Simulation summary

formula & symmetry & system & functional & computed band gap [eV] \\
\hline
Ti$_3$Ir$_2$NiGa$_2$Al & Amm2 & - & HISS & 0.00 \\
Sr4SSe3 & Cmmm & - & HSE06 & 3.15 \\
In5PAs4 & I-4m2 & - & TPSSh & 0.33 \\
ordered Al$_{0.5}$In$_{0.5}$AgO$_2$ & P$\bar{3}$m1 & - & DSH & 2.75 \\
Mg3Cu2Zn & Cmmm & - & r²SCAN+SOC & 0.00 \\
ordered In$_2$Si$_{0.5}$Ge$_{1.5}$O$_7$ & R$\bar{3}$m & - & DD-r²SCANH+SOC & 4.20 \\
HgAlSCl & P3m1 & - & HSE06+D3 & 1.97 \\
RbCdCl$_3$ & P6$_3$/mmc & +1.5% equibiaxial strain in (10$\bar{1}$0) & optB86b-vdW & 3.44 \\